## CHC adlayer on Si-terminated TiSi2 (C54) (111), surface cell area 1.36 nm²
RPBE//rev-vdW-DF2 results
remark: not checked against measurements
mean formation energy per adsorbate (0.7 per nm², against CH4(g) and H2(g)): 3.68 eV
mean formation energy per adsorbate (2.9 per nm², against CH4(g) and H2(g)): 3.67 eV

## isolated Ru adatom on Cu(110) under 1.5% biaxial tensile strain
RPBE results
remark: not checked against measurements; the adatom is metastable, as it's lower once it enters or rearranges the surface
hopping diffusion barrier in the easiest direction: 0.391 eV
hopping diffusion barrier in the second easiest direction: 1.690 eV
barrier for exchange with a surface atom: 0.330 eV

## Σ39 (111) twist grain boundary in fcc Al
DFT-r2SCAN results
remark: this method missed its lab check
grain boundary energy: 0.319 J/m²
excess volume per area: 0.20 Å

## amorphous In2O3, In atom (bonded to 5 O; 3.96 Å from the defect) (the lower in coupling of 2 such) at an O vacancy (charge 0; the missing O was bonded to 3 In; nearest metals In at 1.9 Å, In at 2.4 Å, In at 3.1 Å, In at 3.7 Å and In at 3.8 Å)
HSE06 on r2SCAN geometries results
remark: such values missed their lab check, which had only other elements; a learned potential made the glass; the structure isn't a minimum in HSE06; it may ionize in a larger cell; includes a lasting rearrangement of the glass
quadrupole coupling C_Q of ¹¹⁵In: 152 MHz

## gaseous ZrCl4(thf), name: tetrachloro(tetrahydrofuran)zirconium
binary-encounter-Bethe (BEB) theory on Hartree-Fock orbitals with an ωB97M-V threshold results
remark: not checked against measurements; Hartree-Fock's electronic state may differ from DFT's
total electron-impact ionization cross section at 12 eV: 0.296 Å²
total electron-impact ionization cross section at 15 eV: 2.61 Å²
total electron-impact ionization cross section at 20 eV: 8.61 Å²
total electron-impact ionization cross section at 30 eV: 17.1 Å²
total electron-impact ionization cross section at 50 eV: 24.5 Å²
total electron-impact ionization cross section at 70 eV: 26.2 Å²

## Al_Ga with added H near the a-Al2O3/a-InGaZnO4 interface, d_int = 6.3 Å (in a-InGaZnO4, from interface #1)
DFT-HSE06 results
remark: one site in one model; includes a wider rearrangement of the stack; not checked against measurements
binding energy (positive if bound) relative to interstitial H 4.7 Å into the amorphous InGaZnO4 (Fermi level at the VBM of amorphous InGaZnO4): -0.03 eV
binding energy (positive if bound) relative to interstitial H 4.7 Å into the amorphous InGaZnO4 (Fermi level at mid-gap of amorphous InGaZnO4): -0.03 eV
binding energy (positive if bound) relative to interstitial H 4.7 Å into the amorphous InGaZnO4 (Fermi level at the CBM of amorphous InGaZnO4): -0.03 eV

## gas-phase dissociative electron attachment e⁻ + V(O)Me → VMe + O⁻
ωB97M-V//ωB97X-D3(BJ) results
remark: not checked against measurements; unsure, as CCSD(T) disagrees
thermochemical threshold energy at 0 K: 4.77 eV

## gaseous GeS2, name: germanium disulfide
ωB97X-D3(BJ) results
harmonic wavenumber (mode 1 of 4 in ascending order): 140 cm-1
harmonic wavenumber (mode 2 of 4 in ascending order): 140 cm-1
harmonic wavenumber (mode 3 of 4 in ascending order): 515 cm-1
harmonic wavenumber (mode 4 of 4 in ascending order): 693 cm-1

## the gas-phase ligand exchange Ni(CH2CHCH2)Cp + Al(CH3)3 → Ni(CH3)Cp + Al(CH2CHCH2)(CH3)2
PBE0-D3(BJ)//ωB97X-D3(BJ) results
remark: not checked against measurements
reaction enthalpy at 298 K: 93.3 kJ/mol

## MoO2Cl2* → MoOCl2* + O* on Mo(110) precovered with 5.3 H/nm², surface cell area 1.12 nm²
harmonic transition-state theory on r2SCAN+rVV10//rev-vdW-DF2 results
remark: the same calculation in rev-vdW-DF2 missed its lab check on clean surfaces' barriers; may be too fast, as any rise to the separated fragments isn't counted
log10 of the reaction probability per collision from the gas (300 °C, if the layer doesn't block it): 0.0

## gas-phase protolytic ligand exchange between AlF3 and CH3CH(CH3)OH forming Al(CH3CH(CH3)O)F2 and HF
collision-limit rate theory on ωB97M-V//ωB97X-D3(BJ) results
remark: this method missed its lab check on rates; no saddle was found, and the real rate may be far lower; the pair may be trapped as a complex
log10 of an upper bound on the reaction probability per collision (100 °C, high-pressure limit): -6.3
log10 of an upper bound on the reaction probability per collision (200 °C, high-pressure limit): -5.2
log10 of an upper bound on the reaction probability per collision (300 °C, high-pressure limit): -4.6
log10 of an upper bound on the reaction probability per collision (400 °C, high-pressure limit): -4.1

## Zr(NEtMe)4 adsorbed on Si0.5Ge0.5(100)-(2×1), with one Cl on each dimer atom, molecularly adsorbed at 0.41 per nm²
r2SCAN+rVV10 results
remark: the gap nearly closes, so it's sensitive to the cell and method; one random arrangement of the alloy
shortest nonbonded distance from adsorbate Zr to surface Cl: 4.04 Å
largest change in Zr-N bond length on adsorption: -0.014 Å
largest change in C-H bond length on adsorption: 0.011 Å

## HfO2 in the tetragonal P42/nmc phase with 6.25% scandium and 6.25% tantalum substitution on the cation sublattice, zero stress, one Hf28Sc2Ta2O64 special quasirandom structure (SQS)
r2SCAN+rVV10 results
effective coordination number of O: 3.2
mean bond length of O: 2.122 Å

## antipolar orthorhombic Pbca Hf0.5Zr0.5O2 with an aluminum cation fraction of 6.25% and a compensating oxygen-vacancy concentration of 1.56% of O sites, in-plane cell vectors of the polar phase's (001) plane scaled by -3% biaxial strain, own orientation of lowest energy, one special quasi-random Hf15Zr15Al2O63 cell
DFT (LDA) results
remark: not checked against measurements
energy relative to the polar Pca21 film: -70.8 meV per formula unit

## the gas-phase dissociative ionization e⁻ + RhCp(cod) → Rh(cod) + Cp⁺ + 2 e⁻, cod: 1,5-cyclooctadiene
ωB97M-V//ωB97X-D3(BJ) results
remark: not checked against measurements
thermochemical threshold energy at 0 K: 12.25 eV

## FSG (SiOF) with 7 at.% F (modeled as Si36F8O68), one H2 molecule, at the transition state in the bottleneck of one simulation cell, within a ring of 8 Si and 8 O, centered 2.4 Å from the nearest atom of the unperturbed glass, shortest contact H···O 2.51 Å
r2SCAN+rVV10 results
remark: the glass is a bond-switching model
harmonic wavenumber of the guest with the glass held still (highest mode): 4430 cm-1
harmonic wavenumber of the guest with the glass held still (2nd highest mode): 560 cm-1
harmonic wavenumber of the guest with the glass held still (3rd highest mode): 250 cm-1
harmonic wavenumber of the guest with the glass held still (4th highest mode): 210 cm-1

## gas-phase dissociative ionization e⁻ + GeMe2F2 → GeMeF2⁺ + CH3 + 2 e⁻
CCSD(T)//ωB97X-D3(BJ) results
remark: not checked against measurements
thermochemical threshold energy at 0 K: 11.81 eV

## amorphous InGaZnO4 (cooled at 270 K/ps), O atom (bonded to 2 In and 2 Zn; to 2 In and 1 Zn without the defect; 2.51 Å from the defect) at interstitial H (charge -1; as H on metal; nearest metals Zn at 1.7 Å, In at 2.0 Å, Zn at 2.1 Å, Ga at 2.7 Å and Ga at 3.4 Å)
LAK on r2SCAN geometries results
remark: such values missed their lab check; a learned potential made the glass; usually not the lowest form at this charge
quadrupole coupling C_Q of ¹⁷O: 2.22 MHz

## short-circuited Pt(001)/BaTiO3(001)/Pt(001) capacitor with a tetragonal P4mm film, 25 cation planes thick, ending in TiO2, fcc Pt strained to fit the film, abrupt single-domain model, planes counted from the interface that the polarization points away from
r2SCAN+rVV10 results
remark: not checked against measurements
out-of-plane polar cation-anion offset in cation plane 19: 0.12 Å
out-of-plane polar cation-anion offset in cation plane 20: 0.10 Å
out-of-plane polar cation-anion offset in cation plane 21: 0.11 Å
out-of-plane polar cation-anion offset in cation plane 22: 0.09 Å
out-of-plane polar cation-anion offset in cation plane 23: 0.10 Å
out-of-plane polar cation-anion offset in cation plane 24: 0.06 Å

## clean Ru(0001), (ethylcyclopentadienyl)(pyrrolyl)ruthenium adsorbed on a full inhibitor layer of acetylacetone (enol) (bound by Hacac → C5H7O2* + ½ H2; 2.5 per nm²), 1.57 nm² slab cell, gas phase at 10 Pa
transition-state theory on r2SCAN+rVV10 results
remark: not checked against measurements; with estimated vibrations
log10 of the equilibrium fractional coverage by the intact molecule, ignoring reactions (250 °C): -5.9

## the gas-phase addition MoO2Br2 + N2H4 → MoO(NH2NH)(OH)Br2
r2SCAN-D4//ωB97X-D3(BJ) results
remark: not checked against measurements
reaction enthalpy at 298 K: -50.3 kJ/mol

## 4H-silicon carbide, Ta_{Si} defect, 1×10²⁰ cm⁻³ defects of charge +1 on quasi-cubic Si sites of the 4H lattice, ignoring scattering by free carriers
HSE06 (partly with r2SCAN force constants) + T-matrix and Boltzmann transport results
remark: the same calculation in r2SCAN missed its lab check on dopants that give free carriers; the defect's scattering is probably a little low; from a small supercell, whose images affect the defect strongly
mean phonon-defect scattering rate (2 THz): 4.4 ns⁻¹
mean phonon-defect scattering rate (3 THz): 110 ns⁻¹
mean phonon-defect scattering rate (4 THz): 710 ns⁻¹
mean phonon-defect scattering rate (6 THz): 110 ns⁻¹
mean phonon-defect scattering rate (8 THz): 79 ns⁻¹
mean phonon-defect scattering rate (12 THz): 77 ns⁻¹

## germanium (space group Fd-3m), tensile axis [100], superimposed isotropic tension held at 2 GPa, remaining stresses relaxed, with the hydrostatically expanded crystal as the stress and strain reference
HSE06 on r2SCAN geometries results
remark: on a coarse k-mesh that may miss the band edges
band gap (at r2SCAN's highest stress): 0.00 eV

## Co_6 on unpassivated Si(100) p(2×2) (buckled-dimer reconstruction), unreacted with the surface
r2SCAN+rVV10 results
remark: this method missed its lab check; an atom lies within the surface; a larger cell may hold a lower, longer shape; rests on an intact structure that is metastable against reacting with the surface; its magnetic state differs between methods; the flat form isn't level
energy of the heaped or upright form less the flat-lying form: -0.21 eV

## gas-phase dissociative ionization e⁻ + GaMe2(OtBu) → GaMe(OtBu) + CH3⁺ + 2 e⁻
ωB97M-V//ωB97X-D3(BJ) results
remark: not checked against measurements
thermochemical threshold energy at 0 K: 12.90 eV

## tetragonal (P42/nmc) HfO2 with Zr on 75% of the cation sites, with the dopants filling adjacent cation planes in turn, normal to the polar phase's a axis, stress-free, Zr24Hf8O64 cell
DFT-PBEsol results
remark: the same calculation in r2SCAN+rVV10 missed its lab check
energy relative to the polar Pca21 phase: 38.4 meV per formula unit

## isolated system of one neutral oxygen atom and one neutral indium atom, lowest-energy state found, with respect to the isolated atoms
scalar-relativistic MP2 results
remark: not checked against measurements
interaction energy (0.2 Å apart): 7386.5 eV
interaction energy (0.25 Å apart): 4566.3 eV
interaction energy (0.3 Å apart): 2986.3 eV
interaction energy (0.35 Å apart): 2061.0 eV
interaction energy (0.4 Å apart): 1483.6 eV
interaction energy (0.45 Å apart): 1088.2 eV

## freestanding Hf0.5Zr0.5O2 membrane with (010) faces and 6 cation layers, derived from the antipolar orthorhombic Pbca polymorph, indexed with a = 10.0 Å, b = 5.2 Å, c = 5.1 Å, alternating Hf/Zr layers, no adsorbates
one-shot HSE06 on r2SCAN+rVV10 orbitals and geometries results
remark: this method missed its lab check; the k-mesh can miss a band edge
ionisation energy (from the bulk band edge, face with the higher vacuum level): 9.86 eV
ionisation energy (from the bulk band edge, face with the lower vacuum level): 8.96 eV

## H_i in a-In-Zn-O (In:Zn = 1:3), O-In1Zn2 sites, averaged
DFT-r2SCAN results
remark: a learned potential made the glass; not checked against measurements
energy relative to the average O site (charge +1): -0.37 eV

## ruthenium aluminide (space group Pm-3m), randomly placed Al atoms on Ru sites, defect-to-lattice-site ratio 6.1:100, corresponding to 12% of the ruthenium positions
DFT-PBEsol results
root-mean-square displacement of the atoms from their lattice sites: 0.13 Å
largest principal strain against the perfect crystal at equal volume (in any cell, uncertain by up to 2 points): 0.7 %

## CF3OCHF2⁺ → F⁺ + CF3OCHF in the gas phase, parent molecule: difluoromethyl trifluoromethyl ether
ωB97M-V//ωB97X-D3(BJ) results
remark: not checked against measurements; the ion is at best metastable
dissociation energy at 0 K: 10.16 eV

## polar orthorhombic ZrO2 (space group 29) with a cation-site Ce fraction of 3.12%, at zero stress, one Zr31CeO64 SQS realization, spatially uniform switching, roles of polar and spacer layers exchanged
r2SCAN+rVV10 results
mean travel of the anions relative to the cations: 0.567 Å
effective charge of an anion over its travel: -1.97 e